First-principles data

rhombohedral Zr2HfS6 (#148); rVV10 (remark: without LO-TO splitting); maximum zone-center phonon frequency (no LO-TO splitting): 315 1/cm
rhombohedral BiAuS2 (#166), +0.75% biaxial strain parallel to (0001); N12 (remark: without LO-TO splitting); maximum zone-center phonon frequency (no LO-TO splitting): 387 1/cm
monoclinic ZnLiSO4F (#15); HSE06 hybrid DFT (remark: without LO-TO splitting); maximum zone-center phonon frequency (no LO-TO splitting): 1193 1/cm
hexagonal TiBaAs2 (#194); DFT (PBEsol) (remark: without LO-TO splitting); maximum zone-center phonon frequency (no LO-TO splitting): 253 1/cm